CoNiGeSi (Pmn2₁) was studied in PBEsol, where its a-axis lattice constant equals 3.209 Å, its unit-cell edge length b equals 5.267 Å, its cell parameter along the c axis equals 5.783 Å, its mass density equals 7.419 g/cm^3, its ⟨d_NN⟩ equals 2.283 Å and its shortest interatomic distance equals 2.263 Å.
In substituting for Sn in Nb6SnPb (Pm-3) (1 in 4) was studied in LAK (remark: doubtful), where its density of states within about 0.4 eV of the Fermi energy equals 1.018 states/eV per atom.
Within PBEsol, K_Ba in rhombohedral double perovskite Ba₂BiTaO₆ (1/6 substitution) is found to have an a-axis lattice constant of 6.027 Å, a cell parameter along the c axis of 14.61 Å, an average distance from the dopant site to its 9 nearest neighbors of 2.987 Å and a volumetric strain based on volume per atom of -1.494 %.
Within SevenNet-l3i5 (machine-learned potential), K₃S₂O (P3) (remark: doubtful: the cell and its end members may not have kept one structure) is found to have a formation energy referenced to the P6̄2m phases of KS and KO of -37.51 meV atom⁻¹.